| Crystal | Space group | Method | Mass per unit volume [g/cm^3] | ΔE vs. competing phases [meV/atom] | Cohesion energy [eV atom⁻¹] | N(E_F) [per eV per atom] |
|---|---|---|---|---|---|---|
| In2GeBi2 | P-1 | r²SCAN+rVV10 | 8.47 | 144 | 2.78 | 0.39 |
| FeCu3Al6 | P3m1, No. 156 | r2SCAN | 4.73 | 19 | 4.02 | 0.25 |